Simulation summary

Formula; Space group; Method; Result
BaGaSn; P63/mmc; r2SCAN; "unscreened Drude plasma energy 2.53 eV; smallest eigenvalue of the unscreened plasma frequency tensor 2.43 eV; energy of the lowest plasmon mode 10.97 eV; solar absorptivity of the opaque material 54 %; luminous transmittance T_lum for a 10 nm thin film 26 %; hyperbolic bandwidth 0.00 eV"
Hf3Rh2CuGaAl2; #38; r2SCAN; "Vzz(Rh) 15.0 ×10²¹ V/m²; Rh quadrupolar asymmetry parameter ηQ 0.22; Vzz(Cu) 4.04 ×10²¹ V/m²; Cu quadrupolar asymmetry parameter ηQ 0.19; magnitude of e²qQ/h at the Cu site 21.5 MHz; highest NQR transition frequency for Cu 10.8 MHz"